monoclinic ZrO2, hydrogen–chlorine complex (H_{i}–Cl_{O}), charge -1, spin 1/2, on the O site with 3 Zr at a mean 2.09 Å, about C1 symmetry, nucleus: Zr with 7 O at 2.05 to 2.28 Å, 3.17 Å from the atom with the most spin by HSE (remark: hardly checked against measurements for such a metal; much of the isotropic part may be the PAW potential's error; the isotropic part is numerically unsure by about 3 MHz; the orbital term is left out, and may be large; the isotropic part lacks core polarization) → ⁹¹Zr principal hyperfine coupling constant of smallest magnitude 12.5 MHz, intermediate-magnitude principal value of the ⁹¹Zr hyperfine tensor 23.2 MHz, ⁹¹Zr hyperfine interaction tensor eigenvalue of greatest magnitude 28.2 MHz
HfZrO4 in Pc, La on Zr's site next to W on Hf's site, polar orthorhombic phase, Hf and Zr in alternate (001) planes, charge 0, spin 1/2, about C1 symmetry, nucleus: Zr with 7 O at 2.03 to 2.26 Å, 3.46 Å from the atom with the most spin by HSE (remark: hardly checked against measurements for such a metal; the isotropic part is numerically unsure by about 3 MHz; the isotropic part lacks core polarization) → ⁹¹Zr principal hyperfine coupling constant of smallest magnitude -7.25 MHz, intermediate-magnitude principal value of the ⁹¹Zr hyperfine tensor -8.06 MHz, ⁹¹Zr hyperfine interaction tensor eigenvalue of greatest magnitude -9.65 MHz